DFT results

We ran hybrid DFT (HSE06) on a Ce-on-Si substitution (Ce_Si) in zircon-type ZrSiO4 and found that its shortest Ce–O bond length, q = +2 is 1.98 Å, its off-centre displacement of the Ce atom at charge +2 is 0.61 Å, its shortest Ce–O bond length, q = 0 is 1.96 Å, its off-centre displacement of the Ce atom at charge 0 is 0.68 Å, its shortest Ce–O bond length, q = -1 is 2.09 Å and its off-centre displacement of the Ce atom at charge -1 is 0.77 Å. We ran DFT (r2SCAN) on a Ce-on-Ti substitution (Ce_Ti) in TiZrPb2O6 [R3m] (remark: this charge state isn't settled) and found that its shortest Ce–O bond length, q = 0 is 2.15 Å, its off-centre displacement of the Ce atom at charge 0 is 0.04 Å, its shortest Ce–O bond length, q = -1 is 2.22 Å and its off-centre displacement of the Ce atom at charge -1 is 0.02 Å. When a Ce-on-Al substitution (Ce_Al) in YAG (Al5Y3O12) (on the 16a site with 6 O neighbours at a mean 1.92 Å) is calculated with hybrid DFT (HSE06), the shortest Ce–O bond length, q = +1 is 2.17 Å, the off-centre displacement of the Ce atom at charge +1 is 0.01 Å, the shortest Ce–O bond length, q = 0 is 2.26 Å, the off-centre displacement of the Ce atom at charge 0 is 0.00 Å, the shortest Ce–O bond length, q = -1 is 2.26 Å and the off-centre displacement of the Ce atom at charge -1 is 0.08 Å.